First-principles data

| Compound | Space group | System | Functional | Remark | Result |
|---|---|---|---|---|---|
| BaF₂MgS | P4mm | - | PET-MAD-S 1.6 (machine-learned potential) | - | polycrystalline shear modulus in the Voigt-Reuss-Hill approximation 29.31 GPa; isotropic Young's modulus in the Voigt–Reuss–Hill (VRH) scheme 75.62 GPa; second-order elastic constant C11 108.4 GPa; second-order elastic constant C12 63.78 GPa; second-order elastic constant C13 37.43 GPa; second-order elastic constant C33 70.95 GPa |
| CaHfO3 | R3c | - | r2SCAN | without LO-TO splitting | highest Γ-point phonon frequency 796 1/cm |
| AlCsCuF₆ | C2 | - | r2SCAN | - | lowest optical-branch frequency at the BZ center (negative for an imaginary mode) 57.42 1/cm |
| stannite-type silver zinc tin sulfide | - | - | HSE06 | - | calculated bandgap energy 1.44 eV |
| InGa2AlAs4 | R3m | - | r2SCAN | - | average volume per atom 24.2 Å³ per atom |
| AgAl₂NaS₄ | I4̄ | (001)-plane biaxial strain: +2% | PBEsol | - | strain energy per atom 2.166 meV/atom; avg. in-plane stress (+ = tension) 0.798 GPa |
| Ba₂Mg₂S₃Se | Pmm2 | - | r2SCAN | without LO-TO splitting | highest Γ-point phonon frequency 334 1/cm |
| Al₃Bi₄Ga₂P | R3m | in the unit cell of Ga₂Al₃PSb₄ | r2SCAN | - | density of states N(E) averaged over approximately EF ± 0.2 eV 0.030 states/eV per atom |
| GaAsO3 | R3m | - | LDA | without LO-TO splitting | highest Γ-point phonon frequency 765 1/cm |
| BCu₂GaTe₄ | I4̄ | - | HSE06 | - | calculated Eg^dir 1.851 eV |
| N₃Sc₂Y | P2₁/m | - | r2SCAN+rVV10 | - | harmonic average of the effective mass of holes over crystal directions 0.359 m_0 |
| BiBr₆MgRb | P312 | - | r2SCAN | - | formation energy from the elements -1.52 eV atom⁻¹ |